Computed values

Within r2SCAN on HSE06 geometries, Ge on La's site next to a vacancy of O in hexagonal La2O3 (space group P-3m1) (charge 0, spin 1/2, on the O site with 4 La at a mean 2.39 Å, about Cs symmetry, nucleus: La with 6 O at 2.32 to 2.84 Å, 3.91 Å from the atom with the most spin) (remark: this charge is never the stable one; the isotropic part lacks core polarization) is found to have an A<sub>iso</sub>(¹³⁹La) of 149 MHz and an anisotropic ¹³⁹La hyperfine coupling constant b (A∥ = a + 2b) of 8.34 MHz.